Computed values

Q: What does HSE06+SOC give for an Al0.625Ga0.375As0.3125Sb0.6875/GaSb heterostructure, strained to In0.875Ga0.125As (001)?
A: The conduction band lineup (second layer measured from the first layer) is -0.258 eV, the valence band lineup (first layer measured from the second layer) is -0.455 eV, the calculated bandgap of the first layer is 1.37 eV and the calculated bandgap of the second layer is 0.656 eV.

Q: What does r²SCAN+rVV10 give for tetragonal HgCdTe2(100) [zincblende (110)]/tetragonal BAsO4(100)?
A: The ideal work of separation is 0.384 J/m², the shortest distance across the interface is 2.42 Å and the dipole potential step across the interface is 0.159 eV.

Q: What does r²SCAN+rVV10 give for Pm-3m HfIr3(110) on Pnma GdScO3(100) (remark: this method failed a lab check: work of separation)?
A: The ideal work of separation is 2.34 J/m².

Q: What does r²SCAN+rVV10 with HSE06 band edges give for cubic CdTe(110)/orthorhombic CaTiO3(001)?
A: The valence band lineup (film measured from the substrate) is 2.65 eV and the conduction band lineup (film measured from the substrate) is 0.0167 eV.

Q: What does r²SCAN+rVV10 give for Pmmm KAuO2(010) on Imma Zn2SnO4(001) [spinel (100)]?
A: The ideal work of separation is 1.06 J/m², the shortest distance across the interface is 2.25 Å and the dipole potential step across the interface is -3.86 eV.

Task: estimate the r²SCAN+rVV10 result for P6/mmm TaB2(10-11) on P63/mmc InGaO3(0001).
Answer: shortest distance across the interface 1.44 Å and dipole potential step across the interface -0.178 eV

Task: estimate the r²SCAN with HSE06 band edges result for a film of PtTc on amorphous Al2O3 (remark: a learned potential made the glass; doubtful).
Answer: barrier height ΦBp 3.42 eV

Task: estimate the r²SCAN+rVV10 result for Im-3m V(100) on Fm-3m YSb(100), fit 2.
Answer: ideal work of separation 1.95 J/m², shortest distance across the interface 2.70 Å and work function difference (film minus the substrate) -0.0484 eV

Q: What does r²SCAN+rVV10 give for Cu2Mg3(AsO4)3 in C2/c?
A: The calculated bandgap energy is 0.5 eV.

Q: What does r²SCAN+rVV10 with HSE06 band edges give for Pm-3m Ni3Si(110) on Pm-3m KZnF3(110) (remark: this method failed a lab check: a barrier's change between two metals on one substrate)?
A: The barrier height ΦBn is 2.08 eV and the barrier height ΦBp is 4.30 eV.

Q: What does r²SCAN+rVV10 give for Fm-3m BaF2(110) on F-43m ZnTe(110)?
A: The ideal work of separation is 0.533 J/m², the shortest distance across the interface is 2.05 Å and the dipole potential step across the interface is -2.21 eV.

Q: What does r²SCAN+rVV10 give for I4/mmm In(101) on I-4 Ti3Ge(101)?
A: The ideal work of separation is 2.45 J/m², the shortest distance across the interface is 2.72 Å and the work function difference (film minus the substrate) is -0.0929 eV.

Task: estimate the DFT (r2SCAN) result for a film of Al3Ru on amorphous SiO2 (remark: a learned potential made the glass).
Answer: Φm,eff 3.88 eV, work function Φ of the detached electrode 4.12 eV and rigid work of separation 0.717 J/m²

Task: estimate the r²SCAN+rVV10 result for tetragonal TiAlN2(110) [rock salt (100)]/orthorhombic YF3(010) (remark: this method failed a lab check: work of separation).
Answer: ideal work of separation 0.658 J/m²

Q: What does HSE06+SOC give for an In0.5Al0.0625Ga0.4375P/Al0.8125Ga0.1875P0.75Sb0.25 heterostructure, strained to GaAs (001)?
A: The conduction band lineup (second layer measured from the first layer) is -0.221 eV, the valence band lineup (first layer measured from the second layer) is -0.266 eV, the calculated bandgap of the first layer is 2.01 eV and the calculated bandgap of the second layer is 1.53 eV.

Task: estimate the r²SCAN+rVV10 result for monoclinic ZnSiO3(110)/orthorhombic MoO3(100).
Answer: ideal work of separation 0.282 J/m², shortest distance across the interface 2.16 Å and dipole potential step across the interface 0.751 eV

Task: estimate the DFT (r2SCAN) result for a-SiO2/a-HfO2 (oxide layer: 75% Ra + 25% Ca) (remark: a learned potential made the glass).
Answer: ΔVt -1.31 V, increase in stack thickness 3.30 Å and energy relative to the crystalline oxide, normalised per cation -1.09 eV

Q: What does r²SCAN with HSE06 band edges give for a Ru2Si contact to CdS(0001) (remark: this method failed a lab check: a barrier's change between two contacts on one III–V crystal; this method failed a lab check: a barrier's change between two nitrides or other such compounds on Si or Ge)?
A: The barrier height ΦBn is 0.812 eV and the barrier height ΦBp is 1.35 eV.

Q: What does r²SCAN+rVV10 with HSE06 band edges give for tetragonal Dy2O2Te(101)/trigonal MgBr2(0001) (remark: 4f levels left out)?
A: The valence band lineup (film measured from the substrate) is 4.90 eV and the conduction band lineup (film measured from the substrate) is 1.10 eV.

Q: What does r²SCAN+rVV10 give for P63/mmc Na3As(10-11) on I-42d CuGaS2(103)?
A: The ideal work of separation is 1.22 J/m², the shortest distance across the interface is 2.42 Å and the dipole potential step across the interface is -2.81 eV.

Q: What does DFT (r2SCAN) give for ZrGe2 in Cmcm?
A: The formation energy is -0.6 eV atom⁻¹.

Q: What does r²SCAN+rVV10 give for W(110) on ZnO(11−20) (wurtzite structure)?
A: The separation between the metal and substrate slabs is 1.74 Å.

Task: estimate the r²SCAN+rVV10 result for F-43m InP(100) on Pnma CaH2(001).
Answer: ideal work of separation 1.15 J/m², shortest distance across the interface 1.95 Å and dipole potential step across the interface 1.61 eV

Q: What does a dielectric-dependent hybrid+SOC give for BaTiO3/CaSnO3 on BaTiO3(001) (remark: this method failed a lab check: barrier for electrons)?
A: The conduction band lineup (second layer measured from the first layer) is 0.591 eV.

Task: estimate the r²SCAN+rVV10 result for P4/mmm CoPt(001) on Fm-3m NiO(100).
Answer: shortest distance across the interface 1.98 Å and dipole potential step across the interface 0.595 eV

Q: What does r²SCAN+rVV10 with HSE06 band edges give for Im-3m Mo(110) on F-43m BeTe(110) (remark: this method failed a lab check: a barrier's change between two metals on one substrate)?
A: The barrier height ΦBn is 1.24 eV and the barrier height ΦBp is 1.15 eV.

Task: estimate the r²SCAN+rVV10 result for cubic LaRh2(110)/orthorhombic GeSe(001).
Answer: shortest distance across the interface 2.38 Å and dipole potential step across the interface -1.53 eV

Task: estimate the r²SCAN+rVV10 result for Pb(111) on LaScO3(001) (orthorhombic perovskite structure).
Answer: separation between the metal and substrate slabs 2.56 Å

Task: estimate the r²SCAN+rVV10 with HSE06 band edges result for hexagonal LiO(0001)/tetragonal AgAlSe2(103).
Answer: valence band lineup (film measured from the substrate) 0.266 eV and conduction band lineup (film measured from the substrate) 2.32 eV

Q: What does r²SCAN+rVV10 with HSE06 band edges give for tetragonal HfSiO4(100) contacted by tetragonal NbP(101) (remark: this method failed a lab check: a barrier's change between two metals on one substrate)?
A: The barrier height ΦBn is 2.51 eV and the barrier height ΦBp is 4.78 eV.

Q: What does r²SCAN+rVV10 with HSE06 band edges give for monoclinic Ag2SiS3(10-1)/cubic Si(111)?
A: The valence band lineup (film measured from the substrate) is -1.40 eV and the conduction band lineup (film measured from the substrate) is -0.00766 eV.

Q: What does r²SCAN+rVV10 with HSE06 band edges give for tetragonal RbAlF4(001)/hexagonal CdSe(11-20)?
A: The valence band lineup (film measured from the substrate) is -1.80 eV and the conduction band lineup (film measured from the substrate) is 6.40 eV.